1. GaAs, Mn interstitial defect: HSE06 (remark: a lower state may be missing; unreliable, as a larger cell changes the relaxation energy greatly; this method missed its lab check on levels) average phonon energy for hole capture in charge state +1 22 meV
2. zinc-blende BP in F-43m, Zr on B's site: DD-RSH-CAM (remark: unreliable, as a larger cell changes the relaxation energy greatly; this method missed its lab check on levels) average phonon energy for hole capture in charge state 0 24 meV